Simulation summary

bare Mo(110), bis(2,4-dimethylpentadienyl)ruthenium adsorbed, 1.12 nm² cell by r2SCAN+rVV10 (remark: the adsorbed molecule has a nearly broken bond) → shortest distance from the molecule's Ru to the surface's Mo 2.70 Å, shortest distance from the molecule's C to the surface's Mo 2.27 Å, shortest distance from the molecule's H to the surface's Mo 1.98 Å, elongation of the molecule's most stretched Ru-C bond on adsorption 61 %, net Bader charge of the adsorbed molecule -2.31 e